DFT results

At the r2SCAN+rVV10 level, LiCoO₂ (10-14) (R-3m)/AlInN₂ (100) (Pmc2₁) [wurtzite (11-20)] shows a work of separation of 1.97 J/m², a shortest distance across of 1.87 Å and an interface dipole of -0.939 eV. According to r2SCAN+rVV10, Imma BaPbO3(001) on F-43m InP(110) has a work of separation of 2.40 J/m², a shortest distance across of 1.59 Å and an interface dipole of 0.859 eV. According to r2SCAN+rVV10, tetragonal Sr$_4$P$_2$O(001) deposited on cubic Si(100) has a work of separation of 1.42 J/m², a shortest distance across of 2.28 Å and an interface dipole of -1.74 eV. According to r2SCAN+rVV10, tetragonal YSi$_2$(001) deposited on hexagonal Sc$_5$Ge$_3$(10$\bar{1}$0) has a work of separation of 2.62 J/m², a shortest distance across of 2.36 Å and a contact potential of 1.32 eV. According to r2SCAN+rVV10, cubic ZrN(100) deposited on tetragonal AgLaOS(001) (remark: this method failed a lab check: work of separation) has a work of separation of 1.30 J/m². According to r2SCAN+rVV10, orthorhombic Sr$_2$Si(100) deposited on rhombohedral Fe$_2$O$_3$(10$\bar{1}$1) has a work of separation of 2.13 J/m², a shortest distance across of 2.29 Å and an interface dipole of -2.87 eV. At the r2SCAN+rVV10 level, fcc Au(111) deposited on orthorhombic GeSe(100) (remark: this method failed a lab check: work of separation) shows a work of separation of 0.958 J/m². At the r2SCAN+rVV10 level, cubic BaSe(100) deposited on orthorhombic Ca$_2$Ge(100) shows a work of separation of 0.982 J/m², a shortest distance across of 2.79 Å and an interface dipole of -0.00365 eV. According to r2SCAN+rVV10, R-3m Cs2O(10-14) on P-1 Nb2Se9(001) has a work of separation of 0.411 J/m², a shortest distance across of 3.60 Å and an interface dipole of -3.53 eV. According to r2SCAN+rVV10, cubic YMg(110) deposited on SiC(110) (F$\bar{4}$3m) (remark: this method failed a lab check: work of separation) has a work of separation of 3.32 J/m². At the r2SCAN+rVV10 level, monoclinic TiS$_3$(001) deposited on rhombohedral Al$_2$O$_3$(0001), lattice match 4 shows a work of separation of 0.554 J/m², a shortest distance across of 2.58 Å and an interface dipole of -0.897 eV. At the r2SCAN+rVV10 level, hexagonal InN(10$\bar{1}$0) deposited on cubic NaBr(100), lattice match 3 shows a work of separation of 0.506 J/m², a shortest distance across of 2.50 Å and an interface dipole of 0.521 eV. At the r2SCAN+rVV10 level, loellingite FeAs$_2$(101) deposited on cubic BaSnO$_3$(100) shows a work of separation of 1.72 J/m², a shortest distance across of 1.85 Å and an interface dipole of 0.0647 eV. At the r2SCAN+rVV10 level, Cmcm ZrSi(010) on Pm-3m Ti3AlC(100) shows a work of separation of 3.31 J/m², a shortest distance across of 1.91 Å and a contact potential of 0.164 eV. At the r2SCAN+rVV10 level, Fm-3m GeTe(100) on P2/c MgWO4(010) shows a work of separation of 0.330 J/m², a shortest distance across of 3.05 Å and an interface dipole of -0.0643 eV. At the r2SCAN+rVV10 level, tetragonal YSi$_2$(001) deposited on kesterite Cu$_2$ZnGeTe$_4$(001) (remark: this method failed a lab check: work of separation) shows a work of separation of 1.05 J/m².